Calculated properties

At the r2SCAN+rVV10 level, the reaction Hf(NMe2)4 → HfC8H24N4(H)* (in which the surface's O-H bond parts, with what it took from the surface in brackets; Hf(NMe2)4 = tetrakis(dimethylamido)hafnium) at a full inhibitor layer of 1-hexyne (bound by BuCCH + OH* → C6H9* + H2O; 5.0 per nm²), less one molecule per cell, on OH-terminated amorphous HfO2 (6.7 OH nm⁻²) (supercell area of 1.19 nm²) (remark: not checked against measurements; from a constrained structure, not a true saddle; one patch of a glass that a learned potential made; the top may be a constrained point on the way into the layer) shows a ΔETS (vs. separated reactants) of -0.66 eV.
According to transition-state theory on rev-vdW-DF2//r2SCAN+rVV10, tricarbonyl(trimethylenemethane)ruthenium adsorbed on a full inhibitor layer of butanethiol (bound by BuSH → C4H9S* + ½ H2; 6.1 per nm²), less one molecule per cell, on clean tungsten (110) surface (cell footprint 1.48 nm², gas pressure set to 10 Pa) (remark: not checked against measurements; the reference layer relaxed to a lower form; with estimated vibrations) has a log10 θ_mol,eq (fractional, non-reactive) at 250 °C of -9.9.
According to r2SCAN+rVV10, the reaction C6H11O* + H2O → C6H12O + OH* at a full inhibitor layer of 3-hexyne (bound by hexyne + H* → C6H11*; 2.7 per nm²) on amorphous MoO3 with 4.1 OH/nm² (model of the native oxide on Mo) (supercell area of 1.46 nm²) (remark: this method missed its lab check on layers' densities and losses; a higher saddle may lie on the way; one patch of a glass that a learned potential made; the reference surface relaxed to a lower form) has a ΔETS (vs. separated reactants) of 0.80 eV.
According to rev-vdW-DF2//r2SCAN+rVV10, Mo(CO)6 adsorbed on a full inhibitor layer of trimethoxy(propyl)silane (bound by Si(nPr)(OMe)3 → SiC5H13O2* + CH3O*; 1.7 per nm²) on bare TiN(100) surface (supercell area of 1.78 nm²) (remark: not checked against measurements) has a molecular E_ads, negative for exothermic adsorption of -0.40 eV.
According to rev-vdW-DF2//r2SCAN+rVV10, the reaction Hf(OtBu)4 → C16H35HfO4* + H* (by C-H scission, on the surface's metal atoms; Hf(OtBu)4 = tetrakis(tert-butoxo)hafnium) on Ru(0001) with O adatoms occupying 25% of the hcp hollow sites in a (2×2) array (supercell area of 1.76 nm²) (remark: not checked against measurements; other bonds change too) has a ΔE_rxn (separated reactants → adsorbed products, surface annealed) of -1.48 eV.
At the transition-state theory on optB88-vdW//r2SCAN+rVV10 level, the reaction Mo(CO)3(cht·H)* + H2 → MoH(CO)3* + cht·H2 on methylated amorphous SiO2 (a model of SiOCH), with 2.8 Si-CH3 and 1.4 OH per nm², carrying the product of O-H* + Mo(cht)(CO)3 → O-Mo(CO)3(cht·H)* (cell footprint 1.45 nm², gas pressure set to 10 Pa) (remark: not checked against measurements; a higher saddle may lie on the way; one patch of a glass that a learned potential made; the precursor's own reaction is doubtful; the slab may have a lower form; with estimated vibrations) shows a log10 of the site-normalised net rate (s⁻¹) at 150 °C, parallel reactions not considered of -9.6, a log10 of the site-normalised net rate (s⁻¹) at 250 °C, parallel reactions not considered of -7.3, a log10 of the site-normalised net rate (s⁻¹) at 350 °C, parallel reactions not considered of -5.8 and a log10 of the site-normalised net rate (s⁻¹) at 450 °C, parallel reactions not considered of -4.7.
According to transition-state theory on optB88-vdW//r2SCAN+rVV10, MoO2Cl2 adsorbed on a full inhibitor layer of butanethiol (bound by BuSH → C4H9S* + ½ H2; 5.0 per nm²) on Mo(110) with a (2×1) array of threefold-coordinated O adatoms at a coverage of 0.5 ML (supercell area of 1.82 nm²) (remark: not checked against measurements; with estimated vibrations) has an activation energy of non-dissociative desorption at 400 °C (Arrhenius) of 0.64 eV, a log10 of the molecular desorption rate constant in s⁻¹ at 250 °C of 10.2, a log10 of the molecular desorption rate constant in s⁻¹ at 400 °C of 11.6 and a log10 of the molecular desorption rate constant in s⁻¹ at 550 °C of 12.5.
At the transition-state theory on r2SCAN+rVV10 level, the reaction Ta(NtBu)(NMe2)3 → C10H26N4Ta* + H* (by C-H scission; Ta(NtBu)(NMe2)3 = (tert-butylimido)tris(dimethylamido)tantalum) at a full inhibitor layer of butanethiol (bound by BuSH → C4H9S* + ½ H2; 6.1 per nm²), less one molecule per cell, on bare Cu(111) (1.48 nm² cell, gas at 10 Pa) (remark: not checked against measurements; a product has no bond to the surface, and might desorb; a surface atom is drawn up, over an unknown barrier; an unconfirmed saddle; its electronic state is in doubt; with estimated vibrations) shows a lg(k_rev/s⁻¹), T = 250 °C of 1.3.
According to transition-state theory on optB88-vdW//r2SCAN+rVV10 (no better than guessing on published processes), the initial uptake of (cyclopentadienyl)tris(dimethylamido)hafnium with no inhibitor on clean Cu(100) surface versus an a-SiO2 surface with 4.1 OH groups per nm² (at 10 Pa precursor) (remark: r2SCAN+rVV10 missed its lab check on sticking probabilities; first steps on ideal surfaces, not a film's selectivity; one patch of a glass that a learned potential made; the limits are for a further step that takes 1 s or no time; the slab has a lower form; this approach missed its lab check on selectivity; uptake on Cu(100) may be too high) has a lower limit of log10 of the uptake-rate ratio Cu(100)/SiO2 at 150 °C of -2.1, a lower limit of log10 of the uptake-rate ratio Cu(100)/SiO2 at 350 °C of -6.9, an upper limit of log10 of the uptake rate on Cu(100) over that on SiO2 at 150 °C of 0.0 and an upper limit of log10 of the uptake rate on Cu(100) over that on SiO2 at 350 °C of -4.1.
According to HSE06-D3(BJ)//r2SCAN+rVV10, the reaction Ru(tmm)(CO)3 → Ru(tmm)(CO)2* + CO (Ru(tmm)(CO)3 = tricarbonyl(trimethylenemethane)ruthenium) at a full inhibitor layer of (dimethylamino)trimethylsilane (bound by SiMe3(NMe2) + H* → SiC3H9* + C2H7N; 3.4 per nm²), less one molecule per cell, on silicon (100)-(2×1) surface in which every dimer carries one OH group and one hydrogen atom (OH always on the same side of the row) (supercell area of 1.18 nm²) (remark: not checked against measurements) has an adsorbed-product state energy with respect to the isolated reactants of 1.11 eV and a reaction energy to the fully separated products, referenced to the separated reactants of 1.13 eV.